First-principles data

| formula | space group | system | method | remark | result |
|---|---|---|---|---|---|
| trigonal ordered Mg0.5Cd0.25Zn0.25S | P3m1 | +2.4% biaxial strain parallel to (0001), zero out-of-plane strain | DFT-PBEsol | - | harmonic average of the effective mass of holes over crystal directions 0.614 m_0; energy relative to the unstrained structure 10.24 meV/atom; average in-plane normal stress (+ tensile, − compressive) 3.104 GPa |
| Sc2TaNbO8 | P2 | - | SCAN | doubtful | harmonic average of the effective mass of holes over crystal directions 2.545 m_0 |
| Mg2ZrTiO6 | R3 | +2.4% biaxial strain in the (11-20) plane, other dimensions held | DFT (r2SCAN) | - | harmonic average of the effective mass of holes over crystal directions 2.023 m_0; energy relative to the unstrained structure 13.82 meV/atom; average in-plane normal stress (+ tensile, − compressive) 8.504 GPa |
| rhombohedral CuHfNS | R-3m | - | DFT (r2SCAN) | - | harmonic average of the effective mass of holes over crystal directions 0.962 m_0 |
| monoclinic Pd2S6Sn | C2/m | lattice fixed to that of Pd2GeS6 | r2SCAN+D3(BJ) | - | harmonic average of the effective mass of holes over crystal directions 0.891 m_0; median optical excitation energy 2.616 eV |
| monoclinic ordered Cd0.125Hg0.375Mg0.5S0.25Se0.75 | Cm | under uniaxial strain of -1% in the [010] direction | PBEsol+D3(BJ) | - | harmonic average of the effective mass of holes over crystal directions 0.233 m_0 |
| rhombohedral Ag2BiI6In | R3 | - | mBEEF | - | harmonic average of the effective mass of holes over crystal directions 0.365 m_0 |
| triclinic GaSe2 | P1 | under uniaxial strain of +0.8% in the [100] direction | DFT-PBEsol | - | harmonic average of the effective mass of holes over crystal directions 1.973 m_0; energy relative to the unstrained structure 0.269 meV/atom; uniaxial stress (tension positive) 0.584 GPa |
| Pb3In2O6 | I4/mmm | - | vdW-DF-cx | - | harmonic average of the effective mass of holes over crystal directions 1.284 m_0 |
| YScCu2O4 | P-3m1 | - | LDA+U | doubtful | harmonic average of the effective mass of holes over crystal directions 3.813 m_0 |
| orthorhombic C10H6P4O4 | Fmmm | - | DFT (r2SCAN) | - | harmonic average of the effective mass of holes over crystal directions 0.209 m_0 |
| monoclinic C2H12B2N2 | P21/c | - | DFT (r2SCAN) | - | harmonic average of the effective mass of holes over crystal directions 1.938 m_0 |
| monoclinic Ag2AuS2Tl | C2/c | - | DFT-PBEsol | - | harmonic average of the effective mass of holes over crystal directions 0.907 m_0 |
| InAlS2 | Cm | - | DFT-PBEsol | - | harmonic average of the effective mass of holes over crystal directions 0.305 m_0; Hill-averaged shear modulus GH 16.21 GPa; aggregate Young's modulus Y (VRH) 40.00 GPa; νH 0.234; polycrystalline longitudinal sound velocity 3.575 km s⁻¹ |
| phenanthrene (C14H10) | - | at p = 2 GPa | r2SCAN+rVV10 | - | harmonic average of the effective mass of holes over crystal directions 1.740 m_0 |
| R-niobium pentoxide | C2/m | +1.5% biaxial strain parallel to (100) | DFT (LDA) | doubtful | harmonic average of the effective mass of holes over crystal directions 1.949 m_0 |